Computed values

r²SCAN+rVV10 gives silicon dangling bond with two Si neighbors and one O neighbor, near the interface between Si(001) and Al₂O₃ (0.6 Å into the Si from interface 2, the lower (001) face of Si against Al2O3, total charge 0, reaction: Si-F + H2O → Si-OH + HF) (remark: one path at one site in one model; an end point may not be fully relaxed; not checked against measurements) an IS energy vs. isolated neutral passivated site + H₂O(g) of -1.23 eV and a TS energy vs. isolated neutral passivated site + H₂O(g) of 0.71 eV.

RPBE gives a Si dangling bond (backed by one Ge, one O and one Si) near the interface of SiO2 on Si0.5Ge0.5(001) strained to Si (0.7 Å into the Si0.5Ge0.5 from interface 2, total charge 0, reaction: Si-H + H2O → Si-OH + H2) (remark: one path at one site in one model; an end point may not be fully relaxed; not checked against measurements) an IS energy vs. isolated neutral passivated site + H₂O(g) of 0.79 eV, a TS energy vs. isolated neutral passivated site + H₂O(g) of 2.34 eV and a final-state energy relative to the isolated neutral passivated site and gas-phase H₂O of 0.98 eV.

DFT-HSE06 predicts that a Si dangling bond (backed by three Si, a centre of the Pb family) near the interface of Si(001)/SiO₂ interface, model 3 (0.9 Å into the Si from interface 1, total charge 0, reaction: Si-H + H2O → Si-OH + H2) (remark: one path at one site in one model; the reactants have a lower arrangement; not checked against measurements) has an IS energy vs. isolated neutral passivated site + H₂O(g) of 0.28 eV.

r²SCAN+rVV10 predicts that a Si dangling bond (backed by three O) near the interface of SiO2 on Si0.75Ge0.25(110) strained to Si (4.3 Å into the amorphous SiO2 from interface 2, total charge 0, reaction: Si-H + H2O → Si-OH + H2) (remark: one path at one site in one model; may include a change elsewhere in the stack; not checked against measurements) has an IS energy vs. isolated neutral passivated site + H₂O(g) of 0.12 eV, a TS energy vs. isolated neutral passivated site + H₂O(g) of 0.99 eV and a final-state energy relative to the isolated neutral passivated site and gas-phase H₂O of -1.11 eV.